formula, functional, remark, result
R32 Ni3S2(10-11) on R3m MoS2(0001), r2SCAN+rVV10 with HSE06 band edges, this method failed a lab check: a barrier's change between two metals on one substrate, φ_Bn 0.549 eV; φ_Bp 0.862 eV
VSe2/1L-MoSi2N4, r2SCAN+rVV10, -, unrelaxed work of adhesion 0.306 J/m2; interface distance d 3.38 angstrom; contact work function 5.23 eV; vacuum level with the sheet relative to that without it -0.171 eV
BaTiO3/KTaO3 heterojunction (substrate: BaTiO3(001)), a dielectric-dependent hybrid + SOC, -, hole barrier from the first layer into the second layer 0.413 eV; calculated energy gap of the first layer 3.19 eV; calculated energy gap of the second layer 3.77 eV
PdGe/Cd2SeTe(001) interface, r2SCAN with HSE06 band edges, this method failed a lab check: a barrier's change between two contacts on one III–V crystal; this method failed a lab check: a barrier's change between two nitrides or other such compounds on Si or Ge, φ_Bn 0.0713 eV; φ_Bp 1.03 eV
LaOBr on PdSe2, r2SCAN+rVV10, -, interlayer adhesion energy 11.2 meV Å⁻²; interlayer separation 3.33 angstrom; interface dipole -0.108 eV
KMgH3(100)/MoSe2(0001) stack, r2SCAN+rVV10, -, work of separation 0.225 J/m2; shortest nearest-neighbour distance across the interface 3.18 angstrom; interface dipole -0.755 eV
"Fm-3m Ag(100) on Pnma PrScO3(101), fit 3", r2SCAN+rVV10 with HSE06 band edges, this method failed a lab check: a barrier's change between two metals on one substrate; 4f levels left out, φ_Bn 3.27 eV; φ_Bp 2.79 eV
P-43m Cu3TaS4(110) on Fm-3m CeO2(110), r2SCAN+rVV10, -, work of separation 0.920 J/m2; shortest nearest-neighbour distance across the interface 1.86 angstrom; interface dipole 1.07 eV
P63/mmc Cd(10-11) on Cmcm MgTi2O5(001), r2SCAN+rVV10, this method failed a lab check: work of separation, work of separation 0.640 J/m2
NaI(100)/Ge(100) stack, r2SCAN+rVV10, -, work of separation 0.357 J/m2; shortest nearest-neighbour distance across the interface 2.94 angstrom; interface dipole -1.19 eV
cubic ZnS(110)/OsAs2(010) heterostructure, r2SCAN+rVV10 with HSE06 band edges, -, hole barrier from the film into the substrate -0.815 eV; electron barrier from the substrate into the film 1.34 eV
RbTmO2(0001)/MgO(100) heterostructure, r2SCAN+rVV10 with HSE06 band edges, 4f levels left out, hole barrier from the film into the substrate 3.79 eV; electron barrier from the substrate into the film 2.21 eV